{"compound": "Mo at the Σ7 (0001) twist boundary in hexagonal close-packed Ru", "system": "one solute per 1.33 nm² of boundary area", "method": "r²SCAN", "remark": "not checked against measurements", "free-surface segregation energy from a substitutional site in bulk Ru (negative if bound) (solute at its most stable site on either fracture surface) [eV]": -0.39}
{"compound": "interfacial Cu at coincident Ru(0001)/TiN(001)", "system": "one solute per 1.01 nm² of interface, lattice-matched at 16:11 surface cells with a 4.3° twist, mismatch strain of 3.1% and -0.2% taken up by TiN", "method": "r²SCAN", "remark": "not checked against measurements; an idealized interface, with no sites tried inside the TiN; may not be fully relaxed", "free-surface segregation energy from a substitutional site in bulk Ru (negative if bound) (solute on the TiN fracture surface) [eV]": 1.19}